| formula | system | functional | remark | result |
|---|---|---|---|---|
| the aqueous reaction H2O + GeH(OH)(GeH3)2 → GeH4 + GeH(OH)2(GeH3) | undissociated molecules at 1 mol/L in pure water, no explicit solvent | DLPNO-CCSD(T)/CBS//B3LYP-D4 plus ωB97M-V/SMD solvation | checked against only a few measurements | free energy of reaction ΔGr (T = 25 °C) -12.7 kJ/mol |
| the aqueous reaction CH3C(O)OOH + Si(OH)2(SiH3)2 → CH3COOH + Si(OH)2(SiH3)(OSiH3) | undissociated molecules at 1 mol/L in pure water, no explicit solvent | ωB97M-V/SMD//B3LYP-D4 | checked against only a few measurements | free energy of reaction ΔGr (T = 25 °C) -549.5 kJ/mol; electronic reaction energy -555.9 kJ/mol |